formula & space group & case & functional & remark & ΔH$_{f}$ [eV/atom] & lab value \\
\hline
HfNbSe4 & - & sheet & PET-MAD-S 1.6 (machine-learned potential) & - & -1.2 & - \\
Ba2LaSbO6 & R-3 & - & DFT (LDA) & doubtful: it includes the strain energy of another functional's geometry & -2.9 & - \\
MnVP2 & P-3m1 & - & DFT-PBEsol & - & -0.8 & - \\
rhombohedral Li$_{6}$InAuS$_{4}$ & No. 148 & - & PET-OMat-S (machine-learned potential) & - & -0.9 & - \\
tetragonal TiWRu$_{2}$ & No. 123 & - & WC & - & -0.3 & - \\
Pb2HfTiO6 & P4mm & started as P4mm & DFT-PBE & - & -2.5 & - \\
MgPbHfTiO6 & F-43m & - & DFT-r2SCAN & - & -2.8 & - \\
monoclinic Bi$_{2}$As$_{4}$SeTe$_{8}$ & No. 8 & - & PBE+D3(BJ) & - & -0.1 & - \\
orthorhombic Ta$_{2}$VMoS$_{8}$ & No. 25 & - & PBE+D3(BJ) & - & -1.1 & - \\
tetragonal GeSb$_{2}$S$_{4}$ & No. 119 & - & DFT (LDA) & - & -0.2 & - \\
hexagonal LiBeSb & No. 186 & - & LAK & - & -0.2 & - \\
cubic GaTiO$_{3}$ & No. 221 & - & revPBE & - & -1.7 & - \\
nevskite (bismuth monoselenide) & - & - & DFT (LDA) & - & -0.3 & formation enthalpy -48.1 kJ/mol (298.15 K, direct synthesis calorimetry) \\
TiNbO4 & P21/c & - & DFT-PBE & - & -2.6 & - \\
HfZr2O6 & I4/mmm & - & SevenNet-0 (machine-learned potential) & - & -3.4 & - \\
double perovskite LiBa$_{2}$ReO$_{6}$ & - & - & DFT-PBEsol & - & -2.5 & - \\
cubic Ba$_{2}$TiNbO$_{6}$ & No. 225 & - & DFT-r2SCAN & doubtful: it includes the strain energy of another functional's geometry & -3.3 & - \\
trigonal Ba$_{3}$Hf$_{2}$ZrO$_{9}$ & No. 164 & - & DFT-PBEsol & - & -3.4 & - \\
CaF2-type nickel disilicide & - & - & RPBE & - & -0.3 & formation enthalpy -87 kJ/mol \\
monoclinic KNaH$_{2}$S$_{2}$ & No. 6 & - & revPBE & doubtful: it includes the strain energy of another functional's geometry & -0.8 & - \\
Hf3PtSi4 & Pm & - & DFT-PBE & doubtful: it includes the strain energy of another functional's geometry & -0.6 & - \\
hexagonal In$_{3}$V$_{3}$N$_{8}$ & No. 174 & - & DFT-r2SCAN & - & -0.4 & - \\
FeCoMnNi & Pmmm & - & DFT-PBEsol & not the ground state & 0.1 & - \\
tetragonal Hf$_{3}$NbO$_{8}$ & No. 115 & - & DFT-PBE & - & -3.2 & - \\